First-principles data

[GGA-PBEsol] monoclinic TaPO5 (No. 15), As atom occupying a P lattice site, 1 in every 4 substituted: substitutional energy = 4.14 eV
[PBE+D3(BJ)] hexagonal KMgSb (10-10) (No. 186), 4.2 Å thick layer: calculated lowest direct bandgap = 1.491 eV
[GGA-PBE] trigonal Al3P2As (No. 156), Se atom occupying a P lattice site (site 4 of 4), 1 in every 16 substituted: substitutional energy = 0.77 eV
[GGA-PBEsol] tetragonal Sr2H2ClBr (No. 99), Se atom occupying a Cl lattice site, 1 in every 4 substituted: substitutional energy = 2.88 eV
[GGA-PBE] tetragonal Sc2PBr3 (No. 123), neutral vacancy on the Sc sublattice, 24 atoms/cell: electronic density of states near the Fermi level (within about 0.4 eV) = 0.386 states/eV per atom
[r2SCAN meta-GGA] hexagonal RbSn2AsBr2 (No. 187), S atom occupying a Br lattice site, 1 in every 8 substituted (remark: doubtful: the moment doesn't fit the electron count, so bands are partly filled on this k-mesh): calculated width of the largest electronic gap close to EF = 0.253 eV, calculated E_gap (HOMO-LUMO) = 0.000 eV
[MACE-MPA-0 (machine-learned potential)] tetragonal HfSnO4 (100) (No. 113), 7.3 Å thick layer: surface energy per unit area = 1.10 J/m^2
[GGA-PBEsol] RbK5F6 (C2/m): K–neighbour distance averaged over the 6 closest atoms = 2.668 Å, Rb–neighbour distance averaged over the 6 closest atoms = 2.744 Å
[GGA-PBEsol] tetragonal Co2ZrSi2 (No. 139), Ga atom occupying a Si lattice site, 1 in every 10 substituted: electronic density of states near the Fermi level (within about 0.4 eV) = 0.583 states/eV per atom
[HSE06@PBE] monoclinic Ga5AlAs6 (010) (No. 8), 18.3 Å thick layer: calculated band-gap energy = 1.42 eV
[GGA-PBE] In2NSb (R3m), (11-20) surface, 7.8 Å film: WF = 4.02 eV
[DFT-LDA] Li2PdGa (F-43m), (110) surface, 12.8 Å film: calculated band-gap energy = 0.00 eV
[GGA-PBE] hexagonal TaVN2 (11-20) (No. 187), 4.3 Å thick layer: WF = 3.94 eV
[GGA-PBEsol] rhombohedral Al3B2P2As3 (11-20) (No. 160), 7.5 Å thick layer: VBM depth below vacuum = 5.21 eV
[GGA-PBE] orthorhombic W3MoGeSi7 (No. 38), Hf atom occupying a W lattice site (next to 10 Si), 1 in every 6 substituted: substitutional energy = 0.21 eV
[MACE-MPA-0 (machine-learned potential)] tetragonal AgCuAl (100) (No. 107), 7.9 Å thick layer: surface energy per unit area = 1.19 J/m^2
[PBE+D3] β-GaAlO3 (001), 5.5 Å thick layer: VBM depth below vacuum = 7.05 eV
[r2SCAN meta-GGA] monoclinic FeMoSi2 (001) (No. 4), 14.0 Å thick layer (remark: doubtful: it includes the strain energy of another functional's geometry): surface energy per unit area = 2.26 J/m^2
[DFT-LDA] orthorhombic Cu2In2HfSnO8 (No. 44): formation enthalpy = -1.83 eV/atom
[PET-OMAD-S+D3(BJ) (machine-learned potential)] monoclinic In3Se2S (No. 8): minimum optical phonon frequency ω_min at the Γ point (imaginary modes negative) = 37.36 cm-1
[WC] orthorhombic In2AlAs2Sb (100) (No. 44), 8.5 Å thick layer: VBM depth below vacuum = 4.81 eV
[BLYP] orthorhombic Pb2ZrTiO6 (010) (No. 38), 4.0 Å thick layer: EA = 3.33 eV
[GGA-PBEsol] InGaS3 (R3c): formation enthalpy = -0.56 eV/atom
[rev-vdW-DF2] hexagonal SrGa2 (No. 191), neutral vacancy on the Ga sublattice, 24 atoms/cell: electronic density of states near the Fermi level (within about 0.4 eV) = 0.468 states/eV per atom
[PBE+D3(BJ)] orthorhombic HfNBr (No. 59), neutral N-on-Br antisite, 24 atoms/cell: M_tot per cell = 2 μ_B
[DFT-LDA] Hf2ReS3Se3, ultrathin sheet: formation enthalpy = -0.99 eV/atom
[r2SCAN meta-GGA] CdSiAs2, (11-20)-oriented film, ~8 Å thick, indexed on the ordered crystal's axes, outermost As replaced by Bi: VBM depth below vacuum = 4.60 eV
[HSE06@PBE] trigonal MgZnSSe (11-20) (No. 156), 16.1 Å thick layer: EA = 3.53 eV
[GGA-PBE] monoclinic GeSiN2O (No. 8): lattice parameter along the a axis = 5.688 Å, lattice constant b = 9.200 Å, length of lattice vector c = 5.047 Å, ρ = 3.640 g/cc, average nearest-neighbour interatomic distance = 1.730 Å, β angle of the conventional unit cell = 90.52 deg
[PET-MAD-S 1.6 (machine-learned potential)] orthorhombic MoGeSi (010) (No. 43), 6.6 Å thick layer: surface energy per unit area = 1.72 J/m^2
[GGA-PBE] orthorhombic ordered Sc0.6Al0.4N (001) (No. 71), 22.8 Å thick layer (remark: doubtful: it includes the strain energy of another functional's geometry): surface energy per unit area = 2.65 J/m^2
[GGA-PBE] orthorhombic Ca3Au (010) (No. 62), 9.7 Å thick layer: WF = 1.39 eV